DFT results

When a neutral C vacancy (next to 3 Nb and 3 W) in Nb2WAlC2 (space group P63mc) (48-atom cell, from the pure elements) is calculated with r2SCAN+SOC, the defect formation energy is 0.4 eV.
We ran r2SCAN meta-GGA on a neutral missing Rh atom in tetragonal Ga4PtRh (space group P4/mmm) (relative to the pure elements, supercell of 48 atoms) (remark: doubtful) and found that its defect formation energy is 1.6 eV.
When monoclinic Ge2S5Se5Sn3 (space group Cm) is calculated with SevenNet-l3i5+D3(BJ) (machine-learned potential) (remark: without LO-TO splitting), the top optical phonon is 317 cm-1.
We ran HSE06 hybrid DFT on the (110) surface plane of tetragonal SbSc2Te (space group P4/mmm) (5.8 Å thick film) (remark: doubtful) and found that its work function is 3.7 eV.